PBE+D3(BJ) run on trigonal Bi₅SbS₆ (space group P3m1) finished: volume per atom = 26.3 Å³ per atom
PET-OMAD-S (machine-learned potential) run on orthorhombic LaTiSi₂ (space group Pmn2₁), +0.5% isotropic strain within the (001) plane finished: volume per atom = 19.2 Å³ per atom
DFT (PBEsol) run on PbSiGe2 (space group R3m), +0.8% uniaxial strain along [0001] finished: calculated energy gap = 0.00 eV
DFT (PBEsol) run on rhombohedral ordered In₀.₅Al₁.₅O₃ (space group R3) finished: frequency of the lowest Γ-point optical mode (negative values denote imaginary frequencies) = 175.9 cm-1, mean high-frequency relative permittivity = 3.701, orientationally averaged refractive index in the long-wavelength limit = 1.924, birefringence Δn (n_e − n_o) = -0.029
mBJ run on cubic Ni₄TiSiO₈ (space group F4̄3m) finished: magnetic moment = 0.57 μB per atom
DFT (PBE) run on triclinic Sc₂AlIn₃N₆ (space group P1), +0.75% isotropic strain within the (010) plane finished: energy relative to the unstrained structure = 0.965 meV atom⁻¹, average in-plane stress (tensile positive) = 1.530 GPa
DFT (PBEsol) run on rhombohedral In₂GaAl₂P₅ (space group R3m), under uniaxial strain of +2.4% in the [11̄00] direction (remark: doubtful) finished: mean high-frequency relative permittivity = 9.957, orientationally averaged refractive index in the long-wavelength limit = 3.156
DFT (PBE) run on Hf2TiSe6, sheet, +2% uniaxial strain in its plane, at right angles to a shortest lattice vector (remark: doubtful: the gap is so narrow that the bands may be crossed or inverted) finished: calculated lowest direct band-gap energy E_dir = 0.506 eV